clean GaP(001)-2×4 with mixed dimers, reaction AsH3(g) → AsH2* + H* (dissociative adsorption; AsH2 goes to the Ga atom and H to the P atom) at the two atoms of one dimer (bare Ga and bare P), 2.36 nm² cell; r2SCAN+rVV10; TS distance between the As and Ga atoms that become bonded: 2.52 Å; TS distance between the H and P atoms that become bonded: 1.84 Å; TS bond length of the As–H bond that is cleaved: 1.73 Å; lower bound on the imaginary frequency of the transition state: 916 cm^-1
sinoite (disilicon dinitride oxide), H at an interstitial site, total magnetic moment 1 μB for q = 0 and 0 μB for q = -1; HISS + one-dimensional multiphonon theory with HSE06 coupling (remark: one charge is never the lowest (negative U); one vibration describes it poorly; depends on where the coupling is taken; such values missed their lab check badly, and real capture can be far faster); direct nonradiative multiphonon electron capture cross section at T = 300 K, initial charge state 0: 1.4e-17 cm²